Relaxed structures from a DFT study of CH3 adsorbed on Rh(211) precovered with 9.4 CO per nm²

They can include metastable forms and reference structures, such as a clean host or a free molecule. Learned potentials proposed many of the starting structures, and made any amorphous part.

A slab (C11H3O10Rh72), relaxed in rev-vdW-DF2 with the first 36 atoms held:
96
Lattice="10.4379 0 0 -2.0876 10.227 0 0 0 25" pbc="T T F"
Rh 9.394 0.852 6
Rh 7.307 2.557 6
Rh 5.219 4.261 6
Rh 3.131 5.966 6
Rh 1.044 7.67 6
Rh -1.044 9.375 6
Rh 3.479 0 6.778
Rh 1.392 1.704 6.778
Rh -0.696 3.409 6.778
Rh 7.654 5.114 6.778
Rh 5.567 6.818 6.778
Rh 3.479 8.523 6.778
Rh 5.915 0.852 7.556
Rh 3.827 2.557 7.556
Rh 1.74 4.261 7.556
Rh -0.348 5.966 7.556
Rh 8.002 7.67 7.556
Rh 5.915 9.375 7.556
Rh 0 0 8.334
Rh 8.35 1.704 8.334
Rh 6.263 3.409 8.334
Rh 4.175 5.114 8.334
Rh 2.088 6.818 8.334
Rh 0 8.523 8.334
Rh 2.436 0.852 9.112
Rh 0.348 2.557 9.112
Rh 8.698 4.261 9.112
Rh 6.611 5.966 9.112
Rh 4.523 7.67 9.112
Rh 2.436 9.375 9.112
Rh 6.959 0 9.89
Rh 4.871 1.704 9.89
Rh 2.783 3.409 9.89
Rh 0.696 5.114 9.89
Rh -1.392 6.818 9.89
Rh 6.959 8.523 9.89
Rh 9.382 0.841 10.646
Rh 7.308 2.559 10.627
Rh 5.211 4.248 10.646
Rh 1.042 7.668 10.647
Rh 3.119 5.944 10.653
Rh -1.063 9.358 10.653
Rh 1.37 1.682 11.414
Rh 9.737 3.405 11.42
Rh 7.652 5.108 11.42
Rh 5.549 6.792 11.414
Rh 3.473 8.512 11.411
Rh 1.382 10.218 11.411
Rh 5.913 0.85 12.192
Rh 3.838 2.557 12.195
Rh 1.742 4.263 12.209
Rh -0.344 5.97 12.205
Rh 8.003 7.673 12.209
Rh 5.913 9.385 12.196
Rh 8.338 1.726 12.976
Rh 6.287 3.4 12.976
Rh 10.415 0.029 13.111
Rh 4.207 5.097 13.11
Rh 2.077 6.784 13.053
Rh -0.031 8.505 13.053
Rh 2.423 0.861 13.741
Rh 0.324 2.568 13.696
Rh 6.626 5.944 13.696
Rh 4.534 7.66 13.741
Rh 8.653 4.206 13.82
Rh 2.414 9.348 13.825
Rh 6.957 0.038 14.546
Rh 4.908 1.711 14.546
Rh 2.763 3.376 14.627
Rh 0.643 5.094 14.563
Rh 9.037 6.762 14.562
Rh 6.929 8.496 14.626
C 2.811 7.567 14.855
C 0.59 9.379 14.854
C 10.06 -0.001 15.064
C 4.252 4.741 15.063
C 8.239 3.692 15.807
H 8.558 2.652 15.948
O 10.272 0.611 16.045
C 6.202 1.206 16.017
C 3.526 2.047 15.995
C 1.334 3.85 16.009
H 7.157 3.8 15.954
O 4.811 5.07 16.043
C 7.675 7.184 16.005
O 2.677 7.271 15.995
C 5.478 8.981 15.996
O 0.326 9.188 15.994
C -0.118 6.249 16.054
H 8.777 4.344 16.501
O 6.393 1.439 17.143
O 3.313 1.688 17.082
O 1.02 3.549 17.092
O 7.441 6.813 17.087
O 5.171 8.703 17.085
O 0.039 6.442 17.19

A slab (C11H3O10Rh72), relaxed in rev-vdW-DF2 with the first 36 atoms held:
96
Lattice="10.4379 0 0 -2.0876 10.227 0 0 0 25" pbc="T T F"
Rh 9.394 0.852 6
Rh 7.307 2.557 6
Rh 5.219 4.261 6
Rh 3.131 5.966 6
Rh 1.044 7.67 6
Rh -1.044 9.375 6
Rh 3.479 0 6.778
Rh 1.392 1.704 6.778
Rh -0.696 3.409 6.778
Rh 7.654 5.114 6.778
Rh 5.567 6.818 6.778
Rh 3.479 8.523 6.778
Rh 5.915 0.852 7.556
Rh 3.827 2.557 7.556
Rh 1.74 4.261 7.556
Rh -0.348 5.966 7.556
Rh 8.002 7.67 7.556
Rh 5.915 9.375 7.556
Rh 0 0 8.334
Rh 8.35 1.704 8.334
Rh 6.263 3.409 8.334
Rh 4.175 5.114 8.334
Rh 2.088 6.818 8.334
Rh 0 8.523 8.334
Rh 2.436 0.852 9.112
Rh 0.348 2.557 9.112
Rh 8.698 4.261 9.112
Rh 6.611 5.966 9.112
Rh 4.523 7.67 9.112
Rh 2.436 9.375 9.112
Rh 6.959 0 9.89
Rh 4.871 1.704 9.89
Rh 2.783 3.409 9.89
Rh 0.696 5.114 9.89
Rh -1.392 6.818 9.89
Rh 6.959 8.523 9.89
Rh 7.304 2.557 10.648
Rh 5.218 4.261 10.632
Rh 3.131 5.963 10.644
Rh -1.046 9.37 10.639
Rh 9.395 0.852 10.653
Rh 1.043 7.67 10.653
Rh 1.378 1.687 11.429
Rh -0.694 3.403 11.425
Rh 7.635 5.101 11.43
Rh 5.562 6.803 11.426
Rh 3.471 8.521 11.423
Rh 1.379 10.211 11.424
Rh 5.935 0.856 12.2
Rh 3.814 2.541 12.188
Rh 1.75 4.271 12.216
Rh -0.355 5.967 12.202
Rh 7.992 7.66 12.199
Rh 5.911 9.372 12.206
Rh 4.172 5.086 12.945
Rh 6.225 3.388 12.964
Rh -0.018 8.525 12.984
Rh -2.082 10.213 12.986
Rh 8.337 1.683 13.078
Rh 2.067 6.798 13.081
Rh 2.422 9.373 13.746
Rh 2.398 0.805 13.838
Rh 0.352 2.543 13.762
Rh 8.642 4.244 13.828
Rh 4.511 7.614 13.836
Rh 6.571 5.92 13.921
Rh 4.86 1.756 14.546
Rh 2.833 3.453 14.546
Rh 0.665 5.12 14.562
Rh -1.333 6.906 14.578
Rh 7.015 8.61 14.573
Rh 4.859 10.221 14.567
C 9.039 2.429 14.869
C 2.652 7.658 14.873
C 5.267 6.521 15.348
C 7.504 4.842 15.369
C 2.205 0.525 15.66
C 1.35 3.821 15.905
C 5.601 0.503 15.97
O 8.919 2.137 16.012
H 3.881 4.021 16.038
O 2.393 7.504 16.02
C 8.429 8.207 15.976
C -0.165 6.144 16.087
C 6.02 9.559 16.087
C 4.43 3.016 16.167
H 5.431 3.39 16.431
O 7.384 4.612 16.513
O 5.028 6.306 16.474
O 2.137 0.411 16.801
H 3.975 2.477 17.006
O 1.17 3.427 16.994
O 5.307 0.226 17.067
O 8.681 8.523 17.068
O -0.102 6.2 17.247
O 6.051 9.601 17.249

A slab (C11H3O10Rh72), relaxed in rev-vdW-DF2 with the first 36 atoms held:
96
Lattice="10.4379 0 0 -2.0876 10.227 0 0 0 25" pbc="T T F"
Rh 9.394 0.852 6
Rh 7.307 2.557 6
Rh 5.219 4.261 6
Rh 3.131 5.966 6
Rh 1.044 7.67 6
Rh -1.044 9.375 6
Rh 3.479 0 6.778
Rh 1.392 1.704 6.778
Rh -0.696 3.409 6.778
Rh 7.654 5.114 6.778
Rh 5.567 6.818 6.778
Rh 3.479 8.523 6.778
Rh 5.915 0.852 7.556
Rh 3.827 2.557 7.556
Rh 1.74 4.261 7.556
Rh -0.348 5.966 7.556
Rh 8.002 7.67 7.556
Rh 5.915 9.375 7.556
Rh 0 0 8.334
Rh 8.35 1.704 8.334
Rh 6.263 3.409 8.334
Rh 4.175 5.114 8.334
Rh 2.088 6.818 8.334
Rh 0 8.523 8.334
Rh 2.436 0.852 9.112
Rh 0.348 2.557 9.112
Rh 8.698 4.261 9.112
Rh 6.611 5.966 9.112
Rh 4.523 7.67 9.112
Rh 2.436 9.375 9.112
Rh 6.959 0 9.89
Rh 4.871 1.704 9.89
Rh 2.783 3.409 9.89
Rh 0.696 5.114 9.89
Rh -1.392 6.818 9.89
Rh 6.959 8.523 9.89
Rh 9.386 0.848 10.642
Rh 7.307 2.555 10.627
Rh 5.217 4.254 10.648
Rh -1.055 9.365 10.648
Rh 3.122 5.955 10.654
Rh 1.039 7.666 10.652
Rh 1.37 1.688 11.408
Rh 9.733 3.403 11.42
Rh 7.649 5.098 11.413
Rh 5.558 6.804 11.416
Rh 3.471 8.509 11.419
Rh 1.381 10.211 11.408
Rh 5.904 0.848 12.193
Rh 3.838 2.559 12.193
Rh 1.746 4.27 12.202
Rh -0.356 5.971 12.202
Rh 8.003 7.68 12.207
Rh 5.909 9.372 12.199
Rh 8.342 1.721 12.978
Rh 6.283 3.376 12.97
Rh 10.416 0.036 13.101
Rh 4.17 5.062 13.067
Rh 2.056 6.786 13.053
Rh -0.038 8.517 13.073
Rh 2.426 0.876 13.729
Rh 0.327 2.566 13.703
Rh 6.63 5.917 13.732
Rh 8.643 4.21 13.818
Rh 4.508 7.624 13.822
Rh 2.403 9.359 13.825
Rh 6.942 0.033 14.526
Rh 0.639 5.086 14.548
Rh 4.906 1.759 14.574
Rh 2.746 3.353 14.572
Rh 9.041 6.765 14.576
Rh 6.948 8.517 14.622
C 4.937 5.75 14.851
C 2.745 7.607 14.894
C 0.584 9.434 14.873
C 10.027 0.018 15.059
C 8.192 3.725 15.806
C 1.315 3.776 15.947
H 7.103 3.772 15.925
O 10.231 0.653 16.028
C 6.228 1.183 16.016
H 8.57 2.708 15.975
O 4.819 5.481 15.999
O 2.542 7.327 16.024
C 5.439 8.939 15.959
O 0.316 9.265 16.016
C 3.867 2.619 16.097
C -0.107 6.217 16.06
C 7.782 7.326 16.063
H 8.674 4.42 16.5
O 0.987 3.431 17.014
O 5.123 8.645 17.042
O 6.463 1.384 17.14
O 0.05 6.384 17.2
O 7.595 7.049 17.179
O 3.867 2.643 17.261

A slab (C11H3O10Rh72), relaxed in rev-vdW-DF2 with the first 36 atoms held:
96
Lattice="10.4379 0 0 -2.0876 10.227 0 0 0 25" pbc="T T F"
Rh 9.394 0.852 6
Rh 7.307 2.557 6
Rh 5.219 4.261 6
Rh 3.131 5.966 6
Rh 1.044 7.67 6
Rh -1.044 9.375 6
Rh 3.479 0 6.778
Rh 1.392 1.704 6.778
Rh -0.696 3.409 6.778
Rh 7.654 5.114 6.778
Rh 5.567 6.818 6.778
Rh 3.479 8.523 6.778
Rh 5.915 0.852 7.556
Rh 3.827 2.557 7.556
Rh 1.74 4.261 7.556
Rh -0.348 5.966 7.556
Rh 8.002 7.67 7.556
Rh 5.915 9.375 7.556
Rh 0 0 8.334
Rh 8.35 1.704 8.334
Rh 6.263 3.409 8.334
Rh 4.175 5.114 8.334
Rh 2.088 6.818 8.334
Rh 0 8.523 8.334
Rh 2.436 0.852 9.112
Rh 0.348 2.557 9.112
Rh 8.698 4.261 9.112
Rh 6.611 5.966 9.112
Rh 4.523 7.67 9.112
Rh 2.436 9.375 9.112
Rh 6.959 0 9.89
Rh 4.871 1.704 9.89
Rh 2.783 3.409 9.89
Rh 0.696 5.114 9.89
Rh -1.392 6.818 9.89
Rh 6.959 8.523 9.89
Rh 7.299 2.549 10.642
Rh 5.218 4.263 10.644
Rh 3.133 5.968 10.639
Rh 1.046 7.666 10.643
Rh 9.392 0.849 10.657
Rh -1.049 9.371 10.651
Rh 1.376 1.694 11.432
Rh 9.729 3.39 11.435
Rh 7.645 5.1 11.431
Rh 5.552 6.818 11.433
Rh 3.483 8.505 11.432
Rh 1.381 10.213 11.425
Rh 5.912 0.849 12.194
Rh 3.816 2.56 12.197
Rh 1.738 4.258 12.197
Rh -0.354 5.954 12.184
Rh 8.006 7.673 12.201
Rh 5.918 9.362 12.213
Rh 8.316 1.686 12.967
Rh 6.244 3.395 12.978
Rh 4.172 5.121 12.976
Rh 2.096 6.822 12.986
Rh 0.007 8.492 12.974
Rh 8.333 10.197 13.088
Rh 2.436 0.821 13.831
Rh 0.301 2.534 13.845
Rh 6.59 5.922 13.756
Rh 4.492 7.629 13.82
Rh 2.413 9.353 13.775
Rh 8.648 4.215 13.907
Rh 0.746 5.184 14.532
Rh 6.984 0.024 14.557
Rh 4.937 1.783 14.57
Rh 2.839 3.476 14.552
Rh -1.322 6.891 14.555
Rh 6.94 8.49 14.59
C 0.69 0.766 14.931
C 7.337 4.906 15.313
C 1.37 10.12 15.339
C 9.483 3.083 15.352
H 3.381 6.215 15.762
C 0.283 6.69 15.8
C 4.054 7.076 15.796
C 6.388 1.395 15.937
C 4.277 3.203 15.914
O 0.456 0.459 16.05
C 1.752 4.276 16.053
C 8.168 7.807 16.082
C 5.957 9.448 16.085
H 4.99 6.812 16.306
H 3.565 7.929 16.287
O 9.337 2.841 16.485
O 7.109 4.792 16.455
O 1.292 9.934 16.494
O 0.716 7.165 16.773
O 6.702 1.75 16.999
O 4.577 3.623 16.958
O 1.645 4.199 17.212
O 8.241 7.819 17.243
O 5.916 9.445 17.248

A slab (C11H3O10Rh72), relaxed in rev-vdW-DF2 with the first 36 atoms held:
96
Lattice="10.4379 0 0 -2.0876 10.227 0 0 0 25" pbc="T T F"
Rh 9.394 0.852 6
Rh 7.307 2.557 6
Rh 5.219 4.261 6
Rh 3.131 5.966 6
Rh 1.044 7.67 6
Rh -1.044 9.375 6
Rh 3.479 0 6.778
Rh 1.392 1.704 6.778
Rh -0.696 3.409 6.778
Rh 7.654 5.114 6.778
Rh 5.567 6.818 6.778
Rh 3.479 8.523 6.778
Rh 5.915 0.852 7.556
Rh 3.827 2.557 7.556
Rh 1.74 4.261 7.556
Rh -0.348 5.966 7.556
Rh 8.002 7.67 7.556
Rh 5.915 9.375 7.556
Rh 0 0 8.334
Rh 8.35 1.704 8.334
Rh 6.263 3.409 8.334
Rh 4.175 5.114 8.334
Rh 2.088 6.818 8.334
Rh 0 8.523 8.334
Rh 2.436 0.852 9.112
Rh 0.348 2.557 9.112
Rh 8.698 4.261 9.112
Rh 6.611 5.966 9.112
Rh 4.523 7.67 9.112
Rh 2.436 9.375 9.112
Rh 6.959 0 9.89
Rh 4.871 1.704 9.89
Rh 2.783 3.409 9.89
Rh 0.696 5.114 9.89
Rh -1.392 6.818 9.89
Rh 6.959 8.523 9.89
Rh 5.221 4.258 10.644
Rh 3.133 5.957 10.64
Rh 1.039 7.67 10.632
Rh -1.042 9.37 10.638
Rh 9.383 0.846 10.662
Rh 7.3 2.54 10.653
Rh 1.382 1.684 11.408
Rh 9.739 3.398 11.414
Rh 7.638 5.097 11.421
Rh 5.557 6.809 11.425
Rh 3.47 8.515 11.408
Rh 1.385 10.214 11.457
Rh 5.921 0.859 12.218
Rh 3.814 2.56 12.202
Rh 1.748 4.273 12.192
Rh -0.357 5.954 12.18
Rh 7.992 7.667 12.206
Rh 5.926 9.385 12.225
Rh 6.245 3.382 12.953
Rh 2.082 6.822 12.955
Rh 0.004 8.51 12.975
Rh 8.347 10.202 12.973
Rh 8.334 1.674 13.124
Rh 4.149 5.075 13.092
Rh 0.365 2.539 13.71
Rh 4.527 7.638 13.71
Rh 2.407 9.335 13.737
Rh 2.375 0.779 13.859
Rh 8.67 4.242 13.85
Rh 6.6 5.915 13.858
Rh 0.74 5.189 14.522
Rh -1.319 6.895 14.539
Rh 4.886 1.783 14.554
Rh 2.748 3.381 14.576
Rh 6.995 8.586 14.605
Rh 4.754 10.146 14.658
C 9.129 2.482 14.897
C 4.786 5.931 14.884
C 7.496 4.891 15.37
C 1.883 0.412 15.603
H 2.219 8.812 15.575
C 0.311 6.706 15.761
C 6.321 1.505 15.903
C 3.3 9.046 15.885
O 9.199 2.204 16.047
C 1.559 4.168 16.047
O 4.484 5.787 16.025
C 3.937 2.735 16.08
C 8.169 7.832 16.07
C 6.12 9.569 16.106
H 3.71 8.083 16.208
O 7.335 4.702 16.512
O 1.604 0.205 16.701
O 0.761 7.239 16.701
H 3.157 9.702 16.754
O 6.66 1.881 16.95
O 3.995 2.794 17.243
O 1.365 4.028 17.188
O 8.252 7.794 17.233
O 6.172 9.717 17.26

A slab (C10O10Rh72), relaxed in rev-vdW-DF2 with the first 36 atoms held:
92
Lattice="10.4379 0 0 -2.0876 10.227 0 0 0 25" pbc="T T F"
Rh 9.394 0.852 6
Rh 7.307 2.557 6
Rh 5.219 4.261 6
Rh 3.131 5.966 6
Rh 1.044 7.67 6
Rh -1.044 9.375 6
Rh 3.479 0 6.778
Rh 1.392 1.704 6.778
Rh -0.696 3.409 6.778
Rh 7.654 5.114 6.778
Rh 5.567 6.818 6.778
Rh 3.479 8.523 6.778
Rh 5.915 0.852 7.556
Rh 3.827 2.557 7.556
Rh 1.74 4.261 7.556
Rh -0.348 5.966 7.556
Rh 8.002 7.67 7.556
Rh 5.915 9.375 7.556
Rh 0 0 8.334
Rh 8.35 1.704 8.334
Rh 6.263 3.409 8.334
Rh 4.175 5.114 8.334
Rh 2.088 6.818 8.334
Rh 0 8.523 8.334
Rh 2.436 0.852 9.112
Rh 0.348 2.557 9.112
Rh 8.698 4.261 9.112
Rh 6.611 5.966 9.112
Rh 4.523 7.67 9.112
Rh 2.436 9.375 9.112
Rh 6.959 0 9.89
Rh 4.871 1.704 9.89
Rh 2.783 3.409 9.89
Rh 0.696 5.114 9.89
Rh -1.392 6.818 9.89
Rh 6.959 8.523 9.89
Rh 7.298 2.548 10.645
Rh 5.219 4.258 10.643
Rh 3.13 5.964 10.64
Rh 1.041 7.666 10.641
Rh 9.388 0.845 10.658
Rh -1.052 9.37 10.654
Rh 1.38 1.698 11.431
Rh 9.733 3.395 11.434
Rh 7.649 5.096 11.428
Rh 5.557 6.812 11.414
Rh 3.478 8.509 11.415
Rh 1.374 10.217 11.423
Rh 5.909 0.851 12.19
Rh 3.816 2.56 12.206
Rh 1.742 4.259 12.206
Rh -0.353 5.957 12.192
Rh 8.007 7.671 12.202
Rh 5.931 9.375 12.205
Rh 8.321 1.69 12.967
Rh 6.247 3.392 12.986
Rh 4.172 5.121 12.989
Rh 2.097 6.824 12.998
Rh 0.003 8.493 12.977
Rh 8.333 10.207 13.082
Rh 4.498 7.638 13.703
Rh 2.433 0.829 13.843
Rh 0.312 2.547 13.849
Rh 6.582 5.911 13.752
Rh 2.395 9.344 13.771
Rh 8.657 4.222 13.912
Rh 4.848 10.212 14.518
Rh 4.951 1.772 14.581
Rh 2.864 3.495 14.581
Rh 0.762 5.202 14.55
Rh -1.33 6.899 14.569
Rh 6.923 8.444 14.572
C 0.662 0.764 14.924
C 7.3 4.861 15.299
C 1.352 10.103 15.342
C 9.551 3.154 15.378
C 0.251 6.712 15.824
C 5.41 8.807 15.877
O 0.408 0.45 16.037
C 6.43 1.279 15.958
C 4.275 3.112 15.972
C 1.88 4.434 16.073
C 8.098 7.826 16.095
O 7.053 4.724 16.435
O 9.423 2.938 16.519
O 1.274 9.925 16.497
O 0.669 7.189 16.8
O 5.034 8.425 16.918
O 6.761 1.581 17.031
O 4.555 3.448 17.05
O 1.837 4.457 17.236
O 8.151 7.864 17.256
